Computed values

Formula  Symmetry  Functional  Result  lab value
MgScHfTiO6  #146  r2SCAN meta-GGA  density 5.76 g/cm³; energy above competing phases 55 meV/atom; cohesive energy 6.82 eV/atom  -
PbRhO3  Pnma  DFT (PBEsol)  volume 13.6 Å³ per atom  -
Mg6Mo2O9  #2  r²SCAN+U  formation energy -2.70 eV per atom  -
FeVO3  #161  r²SCANh  largest atomic moment 3.85 μB; magnetisation 0.00 T; lead of parallel spins over the best other order -178 meV per magnetic atom  FeVO3 (phase not stated): saturation moment per atom 0.03 μB (4.2 K, at 11 kG, weak net moment, vibrating coil magnetometer)
LaAl4Si3  #148  r2SCAN meta-GGA  net magnetic moment 0.00 μB per atom  -
Tc5RuSb  #64  r2SCAN meta-GGA  theoretical band gap 0.00 eV  -
RbSc3In3(NO2)F20  #1  r2SCAN meta-GGA  net magnetic moment 0.00 μB per atom  -
MgSc6VN8  #225  r2SCAN meta-GGA  bulk modulus 210 GPa  -
Mg2TiNbO5N  P1  r2SCAN meta-GGA  shear modulus 88 GPa; Young's modulus 224 GPa  -
majindeite (Mg2Mo3O8)  -  r²SCANh  net magnetic moment 0.00 μB per atom  -
(11-1) HfWO4 surface  #14  r2SCAN meta-GGA  surface energy 1.91 J/m²  -
Sr3Al2P4  C2/c  r2SCAN meta-GGA  formation energy -1.19 eV per atom  -